When N,N-dimethylaniline adsorbed on amorphous Al2O3 with 7.2 OH per nm² (1.11 nm² cell) is calculated with r2SCAN+rVV10 (remark: one patch of a glass that a learned potential made; the slab has a lower form), the shortest distance from the molecule's N to the surface's Al is 2.21 Å, the elongation of the molecule's most stretched N-C bond on adsorption is 6 % and the net Bader charge of the adsorbed molecule is 0.04 e.